DFT results

compound; symmetry; case; theory; remark; result
trigonal SnInAuPd3; P3m1, #156; neutral palladium vacancy (V_Pd) (next to 3 Au, 2 In, 3 Pd and 3 Sn), 36-atom cell; r2SCAN; -; density of states within about 0.4 eV of the Fermi energy 0.368 states/eV per atom
NbWS4; Pm; sheet, 4 layers; PBE+D3(BJ); -; density of states within about 0.2 eV of the Fermi energy 0.475 states/eV per atom
Hf2ZrS6; -; neutral Zr vacancy in a sheet, 36-atom cell; PBEsol; -; conduction band minimum below the vacuum level 5.24 eV
Si3GeN4O2; P1; -; PBEsol; -; average volume per atom 12.4 Å^3/atom
orthorhombic AlOF (aluminium oxyfluoride); Pmmn, #59; 2D sheet, 1 layer; r2SCAN+D4; -; IP 8.38 eV
hexagonal ordered Ta0.5Nb0.5C (11-20) surface; P-6m2, #187; 9.2 Å film; LDA; -; electron work function 4.40 eV
monoclinic GeHfSiN4; Pm, #6; -; PBEsol; doubtful: the cell and its end members may not have kept one structure; formation energy referenced to the Pm phases of GeSi2N4 and GeHf2N4 37.65 meV per atom
trigonal In3P2Sb; P3m1, #156; silicon dopant on an antimony site (Si_Sb), 1 in 4; PBEsol; -; "lattice parameter a 4.247 angstrom; cell parameter along the c axis 10.61 angstrom; average distance from the impurity site to the 4 nearest atoms 2.558 angstrom; ΔV/V (per-atom volumes) -2.472 %"